Calculated properties

compound, theory, remark, defect formation energy [eV]
HfO2 with an O vacancy on a threefold site next to La (Δμ(O) = −2 eV), "VASP (PBEsol, Makov-Payne)", Fermi level 2 eV below the conduction edge, 3.05